Task: estimate the HISS result for fluorine incorporated in place of oxygen in an amorphous InGaZnO4 network quenched at 3 kelvin per picosecond (oxygen site, original nearest neighbors: Zn 1.97 Å, In 2.10 Å, In 2.27 Å, In 2.45 Å) (remark: a learned potential made the glass; not checked against measurements; one site in one model; includes a lasting rearrangement of the glass).
Answer: transition level below conduction band (+1/-1) -0.23 eV